We ran r2SCAN+U on SrMnP2O8 (space group C2/m) and found that its mean spins with what they induce (Mn) is 3 μB.
When CsBaPO4 (space group Pnma) is calculated with r2SCAN, the mean Bader basin volume (Cs) is 30.3 Å³, the mean Bader basin volume (Ba) is 24.8 Å³, the mean Bader basin volume (P) is 2.8 Å³ and the mean Bader basin volume (O) is 16.0 Å³.
When PdRhCr4 (space group F-43m) is calculated with r2SCAN, the volume is 13.6 Å³ per atom.
When Y4Te4O26S4 (space group P-1) is calculated with r2SCAN, the electrons per atom (filled shells, Y 4d) is 1.1, the band centre from the valence band top (filled shells, Y 4d) is -3.48 eV, the electrons per atom (filled shells, Te 5s) is 1.3, the band centre from the valence band top (filled shells, Te 5s) is -7.61 eV, the electrons per atom (filled shells, Te 5p) is 1.9 and the band centre from the valence band top (filled shells, Te 5p) is -3.63 eV.
We ran r2SCAN+U on CoLi4F7 (space group Imm2) and found that its formation energy is -2.81 eV per atom.
We ran r2SCAN on BaGeTeO6 (space group P312) and found that its electrons per atom (filled shells, Ba 5p) is 5.9, its band centre from the valence band top (filled shells, Ba 5p) is -9.59 eV, its electrons per atom (filled shells, Ge 4s) is 0.6, its band centre from the valence band top (filled shells, Ge 4s) is -6.94 eV, its electrons per atom (filled shells, Ge 4p) is 0.9 and its band centre from the valence band top (filled shells, Ge 4p) is -3.87 eV.
When Ta5Nb (space group Cmmm) is calculated with r2SCAN, the nearest neighbours (Ta–Nb) is 2.84 Å and the nearest neighbours (Ta–Ta) is 2.86 Å.
When Al4La2O9 (space group Pbam) is calculated with r2SCAN shifted to the HSE06 gap, the refractive index at long wavelengths is 1.84, the electronic permittivity is 3.38, the refractive index at 589 nm is 1.86, the birefringence at long wavelengths is 0.067, the birefringence at 589 nm is 0.071 and the Abbe number is 45.
When KGeVTe3 (space group P21/m) is calculated with r2SCAN+rVV10, the nearest neighbours (Ge–Te) is 2.64 Å, the nearest neighbours (V–Te) is 2.65 Å and the nearest neighbours (K–Ge) is 3.39 Å.
When Ga4Ru5W (space group P4/mmm) is calculated with r2SCAN, the volume is 13.8 Å³ per atom.
We ran r2SCAN on SnAl5Sr5 (space group P-6m2) and found that its shear modulus is 24.3 GPa, its Young's modulus is 60.3 GPa, its Poisson ratio is 0.24, its density is 3.61 g/cm³, its hydrostatic bulk modulus is 38.6 GPa and its universal anisotropy index is 0.02.
We ran r2SCAN on SnInMg2La (space group I4mm) and found that its electrons per atom (filled shells, La 5d) is 2.2, its band centre from the Fermi level (filled shells, La 5d) is -1.89 eV, its electrons per atom (filled shells, La 4f) is 0.1, its band centre from the Fermi level (filled shells, La 4f) is -1.33 eV, its electrons per atom (filled shells, In 5s) is 1.3 and its band centre from the Fermi level (filled shells, In 5s) is -6.02 eV.